DFT results

r2SCAN gives Al3PtRu2 (Cmmm) (remark: without LO-TO splitting) a highest zone-center phonon frequency of 353 cm-1.

SOGGA gives lead diselenide (I4/mcm) (pressure: 1 GPa) (remark: without LO-TO splitting) a highest zone-center phonon frequency of 265 cm-1.